First-principles data

According to DFT (LDA), BaCaZrNbO$_{6}$ (space group Cm) (1 + 1 superlattice) (remark: doubtful: it includes the strain energy of another functional's geometry) has a formation energy per atom of -3.4 eV/atom. According to DFT-PBEsol, CdHgZn$_{2}$Se$_{2}$Te$_{2}$ (space group Pm) (1 + 1 superlattice) has a formation energy per atom of -0.4 eV/atom. According to DFT-PBE, MgCdZn$_{2}$S$_{3}$Te (space group Pmm2) (2 + 2 superlattice) has a formation energy per atom of -0.8 eV/atom. According to LAK, LaYRh$_{2}$As$_{2}$ (space group Imm2) (1 + 1 superlattice) (remark: doubtful: it includes the strain energy of another functional's geometry) has a formation energy per atom of -1.2 eV/atom. At the PET-OMAD-S (machine-learned potential) level, ZrMoGe$_{2}$Si$_{2}$ (space group Amm2) shows a formation energy per atom of -0.4 eV/atom. According to MACE-MPA-0 (machine-learned potential), PdRuFe$_{4}$ (space group Cmmm) (1 + 1 superlattice) has a formation energy per atom of 0.1 eV/atom. According to RPBE, Mn2CoNiSi2 (space group P-6m2) (1 + 1 superlattice) (remark: doubtful: it includes the strain energy of another functional's geometry) has a formation energy per atom of -0.4 eV/atom. At the rev-vdW-DF2 level, NbW$_{2}$CrP$_{2}$ (space group P4mm) (remark: doubtful: it includes the strain energy of another functional's geometry) shows a formation energy per atom of -0.3 eV/atom. At the DFT-PBE level, BaSrZn$_{2}$N$_{2}$F$_{2}$ (space group P2$_{1}$/m) (2 + 2 superlattice) shows a formation energy per atom of -1.5 eV/atom. At the PET-OMat-S (machine-learned potential) level, TiGaAl$_{2}$Sb$_{2}$As$_{2}$ (space group Pmm2) (4 + 4 superlattice) shows a formation energy per atom of -0.2 eV/atom. According to PET-OMat-S (machine-learned potential), CoCu (space group P4/mmm) (3 + 3 superlattice) has a formation energy per atom of 0.1 eV/atom. According to DFT-PBE, TaHfVC$_{2}$ (space group R3m) has a formation energy per atom of -0.6 eV/atom.